First-principles data

Formula; Theory; Remark; Result
AsSe glass (atomic ratio As:Se = 13:87); r2SCAN+rVV10; "a learned potential made the glass; this method failed its lab check; its conductivities tend to be low"; Allen-Feldman thermal conductivity (600 K) 0.140 W/(m K)
Sn–Ga–In–O glass (27.3 at.% Sn, 4.5 at.% Ga, 2.8 at.% In and 65.5 at.% O); r2SCAN+rVV10; a learned potential made the glass; "electronic dielectric constant 4.29; static dielectric constant 15.9"